1. Cr5Ti (C2/m, monoclinic), -1.6% biaxial strain in the (010) plane: LDA (VWN) density of electronic states g(E) within roughly 0.2 eV on either side of the Fermi level 0.661 states/eV per atom
2. Bi6S2Se2Te5 (C2/m, monoclinic): r²SCAN+D3(BJ) volume 32.2 Å³/atom
3. Zn3Ag6Au2Cd (C2/m, monoclinic): DFT-r2SCAN volume 16.8 Å³/atom
4. Ru2NiAl3 (P4/mmm): DFT-r2SCAN (remark: without LO-TO splitting) top zone-centre optical mode 357 cm^-1
5. ScLaS2 (P4/mmm, tetragonal), on the lattice of LaYS2: DFT-r2SCAN density of electronic states g(E) within roughly 0.2 eV on either side of the Fermi level 0.711 states/eV per atom, average band velocity magnitude at EF 5.223 10⁵ m/s, direction-averaged Drude plasma frequency 5.278 eV, in-plane Drude plasma frequency 5.279 eV, ħω_p,c 5.277 eV, orientation-averaged ρλ product 11.00 10⁻¹⁶ Ω m²
6. RbK3Ge2As4 (Cm, monoclinic): DFT-PBEsol longitudinal wave velocity of the polycrystalline aggregate 3.115 km s⁻¹, polycrystalline transverse sound velocity 1.643 km s⁻¹, ΘD (elastic) 174.2 K
7. AlRhTiMg (F-43m, cubic): PET-OMAD-S+D3(BJ) (machine-learned potential) longitudinal wave velocity of the polycrystalline aggregate 6.218 km s⁻¹, polycrystalline transverse sound velocity 3.268 km s⁻¹, ΘD (elastic) 446.7 K
8. AsF4 (P1, triclinic), at 1.5 GPa: vdW-DF-C09 volume 12.0 Å³/atom